At the detailed balance with unit sticking on optB88-vdW//rev-vdW-DF2 level, Ni(PF3)4/Ni2Al3(10-11) (Al-terminated) (remark: the same calculation in rev-vdW-DF2 missed its lab check on binding energies) shows a log10 of the rate constant for desorption in s⁻¹ at 200 °C of 10.3, a log10 of the rate constant for desorption in s⁻¹ at 300 °C of 11.4 and a log10 of the rate constant for desorption in s⁻¹ at 400 °C of 12.1.